First-principles data

## Cl6NbZr [Fm-3m, no. 225]
SCAN results
density of states within about 0.2 eV of the Fermi level: 0.654 states/eV per atom

## CoTiNi2Ge4 [Pm], +1% biaxial strain in the (100) plane
PBE results
density of states within about 0.2 eV of the Fermi level: 0.553 states/eV per atom
energy relative to the unstrained cell: 0.460 meV/atom
mean in-plane stress, positive in tension: 0.666 GPa

## vanadium disulfide [P-3m1, no. 164]
PBE+D3(BJ) results
density of states within about 0.2 eV of the Fermi level: 0.687 states/eV per atom
mean Fermi velocity: 3.399 10⁵ m/s
energy relative to the Imma structure: -421.3 meV/atom

## Mo3Fe3Sn2 [Amm2], +1.2% uniaxial strain along [001]
PBE results
density of states within about 0.2 eV of the Fermi level: 0.599 states/eV per atom
spin polarisation near the Fermi level: 5.54 %
largest spin moment on one atom: 2.470 μB

## Co4NbTi [F-43m, no. 216]
AM05 results
density of states within about 0.2 eV of the Fermi level: 1.512 states/eV per atom
largest spin moment on one atom: 0.006 μB

## Cu2In2SbSn [P-4m2, no. 115], (001) in-plane biaxial strain of +1.5%
PBE results
density of states within about 0.2 eV of the Fermi level: 0.328 states/eV per atom

## AuGaNI [R3m]
LDA results
remark: doubtful: it relaxed to a cell whose proportions differ from the given one's by over 8%
density of states within about 0.2 eV of the Fermi level: 0.426 states/eV per atom
mean Fermi velocity: 5.109 10⁵ m/s

## AgCu2Pt [R-3m, no. 166], in the NiAgCu2 lattice
PBEsol results
density of states within about 0.2 eV of the Fermi level: 0.300 states/eV per atom
mean Fermi velocity: 9.682 10⁵ m/s
Drude plasma energy (mean over directions): 7.789 eV
Drude plasma energy (in the basal plane): 8.172 eV
Drude plasma energy (along c): 6.960 eV
resistivity times mean free path, ρλ (mean over directions): 7.955 10⁻¹⁶ Ω m²

## NbMoS4 [P-6m2], +0.75% uniaxial strain along [11-20]
PBE+D2 results
density of states within about 0.2 eV of the Fermi level: 0.432 states/eV per atom

## Li2Mg4PtNi [R-3m]
PBE results
density of states within about 0.2 eV of the Fermi level: 0.420 states/eV per atom

## ReSe4Ta [P-6m2, no. 187], in the TiReSe4 lattice
PBE+D3(BJ) results
density of states within about 0.2 eV of the Fermi level: 0.762 states/eV per atom

## dibarium nitride [R-3m, no. 166]
rSCAN results
density of states within about 0.2 eV of the Fermi level: 0.537 states/eV per atom
mean Fermi velocity: 3.059 10⁵ m/s

## Ge3SiTi2 [C2, no. 5], +1% strain along [001], no Poisson relaxation
SCAN results
density of states within about 0.2 eV of the Fermi level: 0.351 states/eV per atom

## TiNbRuAl [F-43m], at 5 GPa
PBE results
density of states within about 0.2 eV of the Fermi level: 1.292 states/eV per atom
mean Fermi velocity: 2.498 10⁵ m/s

## Cd2Li [P6/mmm, no. 191], in the LiAg2 lattice
PBE results
density of states within about 0.2 eV of the Fermi level: 0.246 states/eV per atom
mean Fermi velocity: 11.15 10⁵ m/s

## N2TaV [Amm2, no. 38]
LDA results
density of states within about 0.2 eV of the Fermi level: 0.120 states/eV per atom